DFT results

compound	case	functional	remark	result
AlI3 adsorbed on Al-terminated θ-CuAl2(001) precovered with 1.1 iPr-amd per nm²	1.83 nm² cell, iPr-amd: N,N'-diisopropylacetamidinate	rev-vdW-DF2	the surface itself rearranges	shortest bond from adsorbate Al to surface Al 2.58 Å; shortest bond from adsorbate I to surface Al 2.95 Å; longest Al-I bond length within the adsorbate 2.71 Å
Al(CH3)Cp adsorbed on Al-terminated D023-ZrAl3(110)	-	rev-vdW-DF2	some starts fell apart, so it may be short-lived	shortest bond from adsorbate Al to surface Al 2.82 Å; shortest bond from adsorbate Al to surface Zr 2.86 Å; shortest bond from adsorbate C to surface Al 2.31 Å; longest Al-C bond length within the adsorbate 2.52 Å; longest C-C bond length within the adsorbate 1.45 Å